r²SCAN+rVV10 run on CdZrO3 (space group R-3) finished: ρ_calc = 6.36 g/cm3, energy relative to competing phases = 47 meV atom⁻¹, E_coh = 5.93 eV/atom